DFT results

| Crystal | Symmetry | Case | Method | Remark | Substitution energy E_sub [eV] |
|---|---|---|---|---|---|
| Mo3S3Se5V | #156 | point defect Sb_Se (site 4 of 5), 1 in 15 | PET-OMat-S (machine-learned potential) | doubtful: it includes the strain energy of another functional's geometry | 1.54 |